Calculated properties

| Compound | System | Theory | Remark | Result |
|---|---|---|---|---|
| the gas-phase dissociation PI2 → PI + I | - | ωB97M-V//ωB97X-D3(BJ) | not checked against measurements | bond dissociation energy at 0 K 1.97 eV |
| an O vacancy in amorphous In-Ga-Zn oxide (In:Ga:Zn = 5:1:6) | 162-atom sample no. 4 | HSE06 + transition-state theory with r2SCAN prefactors | a learned potential made the glass; not checked against measurements | log10 of the defect's diffusivity in cm²/s (at 100 °C, Fermi level at the conduction band minimum, with trapping at charge 0) -18.7; log10 of the defect's diffusivity in cm²/s (at 200 °C, Fermi level at the conduction band minimum, with trapping at charge 0) -15.0; log10 of the defect's diffusivity in cm²/s (at 300 °C, Fermi level at the conduction band minimum, with trapping at charge 0) -12.6; log10 of the defect's diffusivity in cm²/s (at 400 °C, Fermi level at the conduction band minimum, with trapping at charge 0) -10.9 |